Computed values

Formula	Symmetry	Theory	Enthalpy of mixing ΔH$_{mix}$ from the P2/m end members LiYI$_{4}$ and LiYBr$_{4}$ [meV/atom]
monoclinic Br$_{3}$I$_{5}$Li$_{2}$Y$_{2}$	Cm, #8	r2SCAN+D3(BJ)	5.413